Simulation summary

With PBEsol on HSE06 geometries, we obtain for B on Si's site next to Pt on Si's site in diamond cubic Si (Fd-3m) (charge 0, spin 1/2, about C3v symmetry, nucleus: Pt with 1 B at 2.16 Å and 3 Si at 2.38 Å, part of the defect, 2.16 Å from the atom with the most spin) (remark: transition-metal guests' couplings missed their lab check) an isotropic ¹⁹⁵Pt hyperfine coupling a of 971 MHz and an axial ¹⁹⁵Pt hyperfine coupling b (A∥ = a + 2b) of 183 MHz.